Calculated properties

When ordered AlSb0.75As0.25 [Amm2, #38] is calculated with DFT (PBE), the calculated minimum direct band gap is 0.422 eV.